Calculated properties

crystal	symmetry	method	remark	energy of mixing ΔE_mix (reference states: CsH₂N and KH₂N, both in space group Cm) [meV per atom]
Cs₂H₆KN₃	Cm	PET-OMat-S (machine-learned potential)	doubtful: the cell and its end members may not have kept one structure	3.921